Simulation summary

Formula, Method, Calculated direct band gap [eV], experimental value
cubic Zn₃N₂, hybrid DFT (HSE06), 0.92, "Zn3N2 (Ia-3): optical gap 1.52 eV (film, direct transition assumed, optical absorption)"